First-principles data

| formula | system | method | remark | thermochemical threshold energy at 0 K [eV] |
|---|---|---|---|---|
| gas-phase dissociative electron attachment e⁻ + WCl5(NMe3) → WCl5⁻ + NMe3 | - | PBE0-D3(BJ)//ωB97X-D3(BJ) | not checked against measurements | -2.26 |
| gas-phase dissociative electron attachment e⁻ + Ni(EtCp)H → Ni(EtCp) + H⁻ | - | CCSD(T)//ωB97X-D3(BJ) | not checked against measurements | 2.10 |
| gas-phase dissociative ionization e⁻ + Te(NHMe)(NEtMe) → Te(NHMe)⁺ + NEtMe + 2 e⁻ | - | B2GP-PLYP-D3(BJ)//ωB97X-D3(BJ) | not checked against measurements; a ground state's spin is unsure | 9.50 |
| the gas-phase dissociative ionization e⁻ + Te(NEt2)(OH) → Te(OH) + NEt2⁺ (rearranged) + 2 e⁻ | - | B2GP-PLYP-D3(BJ)//ωB97X-D3(BJ) | not checked against measurements | 7.07 |
| gas-phase dissociative electron attachment e⁻ + FeCpMe(CO)2 → FeMe(CO)2⁻ + Cp | - | PBE0-D3(BJ)//ωB97X-D3(BJ) | not checked against measurements; the double hybrid and the other functionals disagree | 1.71 |
| gas-phase dissociative ionization e⁻ + GaMe3(thf) → GaMe2(thf) + CH3⁺ + 2 e⁻ | thf: tetrahydrofuran | B2GP-PLYP-D3(BJ)//ωB97X-D3(BJ) | not checked against measurements | 13.13 |
| the gas-phase dissociative electron attachment e⁻ + GeCl3(NSi2H6) → GeCl2(NSi2H6) + Cl⁻ | - | CCSD(T)//ωB97X-D3(BJ) | not checked against measurements | 0.42 |
| gas-phase dissociative ionization e⁻ + Htriaz → (CH3)2CHNN + NHiPr⁺ (rearranged) + 2 e⁻ | parent molecule: 1,3-diisopropyltriazene | CCSD(T)//ωB97X-D3(BJ) | - | 6.86 |
| gas-phase dissociative electron attachment e⁻ + NbF4(OiPr) → NbF3(OiPr) + F⁻ | - | PBE0-D3(BJ)//ωB97X-D3(BJ) | not checked against measurements | 2.05 |
| gas-phase dissociative ionization e⁻ + Ru(CO)2(tBu-dad) → Ru(CO)2⁺ + tBu-dad + 2 e⁻ | tBu-dad: 1,4-di-tert-butyl-1,4-diazabutadiene | r2SCAN-D4//ωB97X-D3(BJ) | not checked against measurements; a ground state's spin is unsure | 10.64 |
| gas-phase dissociative ionization e⁻ + BMe2(acac) → BMe2⁺ + acac + 2 e⁻ | acac: acetylacetonato | r2SCAN-D4//ωB97X-D3(BJ) | not checked against measurements | 11.48 |
| gas-phase dissociative ionization e⁻ + SiMe2(OEt)2 → SiMe2(OEt) + OEt⁺ (rearranged) + 2 e⁻ | - | CCSD(T)//ωB97X-D3(BJ) | not checked against measurements | 11.58 |
| gas-phase dissociative electron attachment e⁻ + Pd(NH2)(acac) → Pd(acac)⁻ + NH2 | acac: acetylacetonato | ωB97M-V//ωB97X-D3(BJ) | not checked against measurements | 1.24 |
| gas-phase dissociative ionization e⁻ + GaMe3(thf) → GaMe3⁺ + THF + 2 e⁻ | thf: tetrahydrofuran | ωB97M-V//ωB97X-D3(BJ) | not checked against measurements | 9.21 |
| dissociative electron attachment to gas-phase WF$_{5}$(NH$_{2}$) yielding WF$_{4}$(NH$_{2}$)⁻ + F | - | CCSD(T)//ωB97X-D3(BJ) | not checked against measurements; a large triples correction | 2.81 |
| i-C3H7⁺ formation by electron-impact dissociative ionization of gas-phase Sc(i-C3H7)Cl$_{2}$, e⁻ + Sc(i-C3H7)Cl$_{2}$ → i-C3H7⁺ + ScCl$_{2}$ + 2 e⁻ | - | B2GP-PLYP-D3(BJ)//ωB97X-D3(BJ) | not checked against measurements | 10.17 |
| gas-phase ion-pair formation e⁻ + TaCl4(OMe) → TaCl4⁻ + OCH3⁺ (rearranged) + e⁻ | - | CCSD(T)//ωB97X-D3(BJ) | not checked against measurements; a ground state's spin is unsure | 9.50 |
| the gas-phase dissociative electron attachment e⁻ + ZrCl3(OAc) → ZrCl3⁻ + OAc | - | CCSD(T)//ωB97X-D3(BJ) | not checked against measurements; a ground state's spin is unsure | 3.99 |
| B(CF$_{3}$)⁻ + CF$_{3}$⁺ ion-pair channel of gas-phase B(CF$_{3}$)$_{2}$ under electron impact | - | CCSD(T)//ωB97X-D3(BJ) | not checked against measurements | 11.19 |
| gas-phase dissociative ionization e⁻ + SbCl3(NHMe2) → SbCl3 + HNMe2⁺ + 2 e⁻ | - | B2GP-PLYP-D3(BJ)//ωB97X-D3(BJ) | not checked against measurements | 8.82 |
| the gas-phase dissociative ionization e⁻ + Fe(C2Me2)(CO)4 → Fe(C2Me2)(CO)3⁺ + CO + 2 e⁻ | C2Me2: 2-butyne | PBE0-D3(BJ)//ωB97X-D3(BJ) | not checked against measurements; the double hybrid and the other functionals disagree; a ground state's spin is unsure | 7.85 |
| gas-phase dissociative electron attachment e⁻ + Zr(NMe2)3(SMe) → Zr(NMe2)2(SMe)⁻ + NMe2 | - | r2SCAN-D4//ωB97X-D3(BJ) | not checked against measurements; a ground state's spin is unsure | 3.45 |
| the gas-phase dissociative ionization e⁻ + PH(NEtMe)2 → P(NEtMe)2 + H⁺ + 2 e⁻ | - | ωB97M-V//ωB97X-D3(BJ) | not checked against measurements | 16.69 |
| gas-phase dissociative electron attachment e⁻ + SiCl3(NHtBu) → SiCl2(NHtBu)⁻ + Cl | - | CCSD(T)//ωB97X-D3(BJ) | not checked against measurements | 2.51 |